Simulation summary

## (010)-oriented 180° domain boundary in polar orthorhombic ZrO₂, space group Pca2_1, with the tetragonal pattern reversed and the polar layers shifted by half a cell, strained across the polar axis by -3% along a and 0% along b
LDA on r²SCAN+rVV10 geometries results
remark: not checked against measurements
domain wall formation energy per unit area: 269.4 mJ/m²